Calculated properties

ωB97M-V//ωB97X-D3(BJ) run on the gas-phase dissociative electron attachment e⁻ + Ni(allyl)(hfac) → Ni(allyl) + hfac⁻, hfac: hexafluoroacetylacetonato (remark: not checked against measurements) finished: thermodynamic threshold (T = 0 K) = 0.83 eV
ωB97M-V//ωB97X-D3(BJ) run on gas-phase dissociative ionization e⁻ + Cr(CO)5(SMe2) → Cr(CO)5⁺ + Me2S + 2 e⁻ (remark: not checked against measurements; far from the other functionals; the double hybrid and the other functionals disagree; a ground state's spin is unsure) finished: thermodynamic threshold (T = 0 K) = 8.77 eV